{"compound": "K2TaNbO6", "space_group": "Pmm2", "system": "Zr substituting for Ta, 1 in 4", "method": "PBE", "remark": "doubtful: the moment doesn't fit the electron count, so bands are partly filled on this k-mesh", "calculated maximum gap around the Fermi energy [eV]": 1.988, "calculated energy gap between occupied and unoccupied states [eV]": 0.000, "observed": "undoped KTa0.5Nb0.5O3 (alloy): band gap = 3.6 eV"}
{"compound": "ordered InAl0.75Ga0.25Se3", "space_group": "R3", "system": "neutral antisite gallium on the indium sublattice (site 2 of 4), 40-atom supercell", "method": "HSE03", "calculated maximum gap around the Fermi energy [eV]": 0.259, "calculated energy gap between occupied and unoccupied states [eV]": 0.259}